First-principles data

crystal & symmetry & system & theory & remark & highest-frequency Γ mode without LO–TO splitting [cm⁻¹] \\
\hline
rock-salt ZrN & - & biaxial ε∥ = -2.4%, (111) plane & GGA-PBEsol & without LO-TO splitting & 527 \\
CaVNiAs2 & I-4m2, tetragonal & cell parameters taken from SrVNiAs2 & MACE-MPA-0 (machine-learned potential) & without LO-TO splitting & 222 \\